Relaxed structures from a DFT study of Mn on Ti's site in SrTiO3 (I4/mcm)

They can include metastable forms and reference structures, such as a clean host or a free molecule. Learned potentials proposed many of the starting structures, and made any amorphous part.

A periodic cell (MnO78Sr26Ti25, charge -2, net moment 5 μB), relaxed in HSE06:
130
Lattice="11.0356 -5.5178 0 8.2767 8.2767 3.913 -2.7588 2.759 11.7386" pbc="T T T"
Sr 5.5 2.754 1.947
O 8.213 -2.86 1.991
Sr 11.03 -2.765 1.955
Sr 2.754 0.003 1.958
Sr 8.281 -0.009 1.965
O 5.439 0.107 2.01
O 10.979 0.089 2
O 2.701 2.661 2.017
Ti 8.296 -2.761 3.949
O 6.733 -1.467 3.867
O 12.248 -1.486 3.89
O 3.987 -1.321 3.884
O 9.507 -1.315 3.868
Ti 5.537 -0.004 3.906
Ti 11.046 0.004 3.897
Ti 2.765 2.762 3.898
Ti 8.268 2.773 3.886
Ti 13.779 2.797 3.886
Mn 19.29 2.753 3.931
O 6.73 3.988 3.892
O 12.274 3.981 3.884
O 3.964 4.195 3.893
O 9.506 4.184 3.885
O 14.984 4.238 3.88
Ti 5.517 5.536 3.898
Ti 11.027 5.562 3.896
O 6.916 1.261 4.04
O 12.438 1.259 4.018
O 4.142 1.45 4.032
O 9.668 1.436 4.022
O 15.2 1.445 4.032
O 9.66 -4.067 4.069
O 1.401 1.287 4.089
O 6.886 6.689 4.079
O 9.808 6.898 4.078
Sr 11.031 2.744 5.849
Sr 11.026 -2.759 5.885
O 8.19 -2.639 5.861
O 5.438 -0.102 5.913
O 10.974 -0.099 5.907
Sr 2.766 -0.012 5.871
Sr 8.279 -0.018 5.879
Sr 13.788 0.008 5.861
Sr 5.51 2.745 5.862
O 8.222 2.848 5.927
O 13.743 2.838 5.917
Sr 16.561 2.766 5.861
O 2.703 2.875 5.935
O 5.424 5.367 5.944
O 11.017 5.353 5.939
Sr 8.287 5.519 5.863
Sr 13.804 5.509 5.877
O 8.217 8.418 6.024
Ti 5.532 -0.004 7.83
Ti 11.042 -0.014 7.811
O 3.982 1.308 7.786
O 9.507 1.299 7.808
O 15.032 1.286 7.807
O 12.273 1.45 7.768
O 1.233 1.451 7.805
O 6.75 1.454 7.795
Ti 13.803 2.748 7.805
Ti 2.774 2.755 7.809
Ti 8.291 2.754 7.806
Ti 5.527 5.513 7.802
Ti 11.054 5.511 7.801
O 9.525 6.793 7.798
O 6.747 6.948 7.807
Ti 8.299 8.277 7.815
Ti 8.273 -2.799 7.867
O 9.678 -1.449 7.906
O 6.899 -1.286 7.918
O 9.665 4.045 7.95
O 15.183 4.038 7.92
O 1.384 4.213 7.937
O 6.906 4.204 7.947
O 4.142 4.048 7.984
O 12.436 4.199 7.968
O 8.22 -2.902 9.684
Sr 2.751 0.009 9.776
Sr 8.264 -0.023 9.783
O 5.427 0.132 9.806
O 11.018 0.128 9.807
O 13.735 2.628 9.821
O 2.68 2.655 9.839
O 8.213 2.659 9.835
Sr 11.042 2.744 9.775
Sr -0.031 2.753 9.784
Sr 5.521 2.75 9.788
Sr 2.743 5.502 9.781
Sr 8.277 5.506 9.773
Sr 13.801 5.513 9.786
O 5.465 5.614 9.847
O 10.977 5.607 9.839
Sr 5.502 8.271 9.783
O 8.224 8.124 9.859
O 6.641 -1.429 11.665
O 9.567 -1.156 11.683
Ti 5.538 -0.01 11.747
Ti 11.005 -0.046 11.712
Ti 2.779 2.75 11.727
Ti 13.785 2.716 11.716
Ti 8.303 2.751 11.723
O 1.238 4.057 11.713
O 6.749 4.061 11.721
O 12.277 4.065 11.707
O 3.988 4.23 11.714
O 9.499 4.241 11.715
O 15.029 4.212 11.654
Ti 5.531 5.508 11.718
Ti 11.046 5.51 11.717
Ti 8.291 8.266 11.716
O 6.772 9.567 11.651
O 6.938 1.297 11.844
O 9.714 1.528 11.845
O 1.459 1.248 11.86
O 12.47 1.322 11.863
O 4.167 1.507 11.857
O 6.913 6.807 11.884
O 12.426 6.815 11.855
O 4.175 6.988 11.859
O 9.685 6.976 11.865
Sr 11.044 2.757 13.694
O 13.75 2.856 13.74
O 10.994 5.394 13.742
Sr 8.271 5.518 13.694
Sr 13.791 5.506 13.683
Sr 5.505 8.283 13.7
O 8.231 8.362 13.742
O 5.446 5.399 13.752
